First-principles data

Formula, Case, Functional, Remark, Result
amorphous oxide with a metal composition of In:Ga:Zn = 5:1:3, "O atom (bonded to 1 In, 1 Ga and 2 Zn; 3.71 Å from the defect) at interstitial H (charge -1; as H on metal; nearest metals Zn at 1.7 Å, Zn at 1.9 Å, In at 2.3 Å, Ga at 2.4 Å and Zn at 3.1 Å)", LAK on r2SCAN geometries, such values missed their lab check; a learned potential made the glass; usually not the lowest form at this charge, ¹⁷O quadrupolar coupling constant C_Q 1.98 MHz
the reaction SiCl* → Cl* + Si* on Si-terminated TaSi2(10-12) precovered with 11.8 Si per nm², 1.53 nm² cell, optB88-vdW//rev-vdW-DF2, "not checked against measurements; the surface itself rearranges; the layer rearranges into a higher form than its reference, and a lower one may exist", "surface reaction energy ΔE, each adsorbate in its own cell -0.27 eV"
glassy Y2O3, "one triplet O2 molecule, at one cell's lowest site, centred 2.32 Å from the nearest atom of the undisturbed glass, closest contact O to O 2.40 Å", r2SCAN on r2SCAN+rVV10 geometries, "not checked against measurements; a learned potential made the glass; bonds of the glass change; the search can miss sites where the gas takes an electron or reacts; the gas is partly an ion, which semilocal DFT favours; some of the gas's spin passes to the glass", "gas insertion energy E_ins (w.r.t. the free gas, negative for binding) 0.90 eV"
aqueous cleavage of the Si-N bond of the silicon-rich nitride cluster model Si(SiH3)3-NHSiH3 by H3PO4, "3 further explicit waters, etchant at 1 mol/L, direct path with no adduct", LC-ωPBE-D3(BJ)/SMD//B3LYP-D4, this method missed its lab check, "free energy of the pre-reaction complex with respect to the isolated reactants at 25 °C 21.0 kJ mol⁻¹; relative Gibbs energy of the post-reaction complex (25 °C, separated reactants as zero) -26.4 kJ mol⁻¹"
amorphous Ga-Zn oxide (Ga:Zn = 5:1), "O atom (bonded to 3 Ga; 3.81 Å from the defect) at an O vacancy (charge +2; the missing O was bonded to 3 Ga; nearest metals Ga at 1.9 Å, Ga at 2.8 Å, Ga at 2.9 Å, Ga at 3.1 Å and Ga at 3.6 Å)", LAK on r2SCAN geometries, such values missed their lab check; a learned potential made the glass; includes a lasting rearrangement of the glass, ¹⁷O quadrupolar coupling constant C_Q 4.98 MHz
α-cristobalite SiO2(101) with 4.9 single silanols per nm², "band of the antisymmetric N-H stretch of weakly hydrogen-bonded NH2 bonded to N (one mode per cell) at the reacting site after the step O-MoCl4* + N2H4 → O-MoCl3(NHNH2)* + HCl (earlier: MoCl5 binds at O-H and loses Cl as HCl), 1.6 nm² cell", rev-vdW-DF2, such values missed their lab check in r2SCAN+rVV10; the product may have lower forms, harmonic frequency ω 3477 cm⁻¹
the reaction SiH2Cl2* → SiHCl2* + H* on Si-terminated C54-TiSi2(111) precovered with 15.4 F per nm², 1.36 nm² cell, harmonic transition-state theory on RPBE//rev-vdW-DF2, "the surface itself rearranges; the layer rearranges into a lower form than its reference; the layer has a lower arrangement that the search missed; counts from the reactant's rearranged layer; may include a further rebuilding of the surface; may be too fast, as any rise to the separated fragments isn't counted; the reactant is unbound in this method, so this means little", "200 °C forward rate constant, log10(k/s⁻¹) -10.7; 300 °C forward rate constant, log10(k/s⁻¹) -6.8; 400 °C forward rate constant, log10(k/s⁻¹) -4.0"
wurtzite gallium(III) nitride, "nearest-neighbor Cd_Ga–S_N pair, charge +1, spin 1/2, about C1 symmetry, nucleus: Ga with 4 N at 1.92 to 1.96 Å, 5.21 Å from the atom with the most spin", PBEsol on HSE06 geometries, -, ⁶⁹Ga quadrupole coupling constant -7.34 MHz; integrated spin magnetization in the atom's Voronoi volume 0.003 electrons